Computed values

Compound & Space group & Method & Enthalpy of mixing ΔH_mix from the R3m end members Al₅AsSb₄ and Al₅AsP₄ [meV atom⁻¹] \\
\hline
ordered AlAs₀.₂Sb₀.₂P₀.₆ & Pm & AM05 & 32.63 \\